Calculated properties

MACE-MPA-0 (machine-learned potential) run on IrCo2PdGa4 (R-3m, No. 166) finished: elastic stiffness constant C44 = 29.02 GPa, Poisson's ratio (Voigt–Reuss–Hill average) = 0.407, vL (polycrystal) = 4.511 km s⁻¹, polycrystalline transverse sound velocity = 1.784 km s⁻¹, Debye temperature derived from elastic moduli = 253.6 K
PET-OMat-S (machine-learned potential) run on Mg2Ir4InGe3 (P-4m2) finished: elastic stiffness constant C44 = 14.61 GPa, Poisson's ratio (Voigt–Reuss–Hill average) = 0.426
PET-MAD-S 1.6 (machine-learned potential) run on In5AsSb4 (R3m) finished: elastic stiffness constant C44 = 19.34 GPa, Poisson's ratio (Voigt–Reuss–Hill average) = 0.294, Vickers hardness HV from an empirical formula = 3.289 GPa, vL (polycrystal) = 3.648 km s⁻¹, polycrystalline transverse sound velocity = 1.970 km s⁻¹, Debye temperature derived from elastic moduli = 202.8 K
PET-OMat-S (machine-learned potential) run on Al3NiS6 (R-3, No. 148) finished: elastic stiffness constant C44 = 20.24 GPa, Poisson's ratio (Voigt–Reuss–Hill average) = 0.264, vL (polycrystal) = 5.811 km s⁻¹, polycrystalline transverse sound velocity = 3.290 km s⁻¹, Debye temperature derived from elastic moduli = 419.7 K